Simulation summary

| Compound | Space group | System | Functional | Specific surface energy [J/m^2] |
|---|---|---|---|---|
| LiLu2Mg2AsS4 | C2/m | (201) surface | r2SCAN | 0.58 |
| CsZnF3 | P6_3/mmc | (11-26) surface | r2SCAN | 0.46 |
| Nb3C2N | P-3m1 | (01-13) surface | r2SCAN | 1.59 |
| 4H-BaRuO3 | P63/mmc | (10-12) surface | r2SCAN | 1.14 |
| TiCuSn | P6_3mc | (11-24) surface | r2SCAN+rVV10 | 1.59 |
| Ag2HgGeTeSe3 | Cm | (110) surface | r2SCAN+rVV10 | 0.37 |
| hexagonal TaSi2 | - | (22-43) surface | r2SCAN | 2.23 |
| Ba2MgTaO6 | Fm-3m | (110) surface | r2SCAN | 1.00 |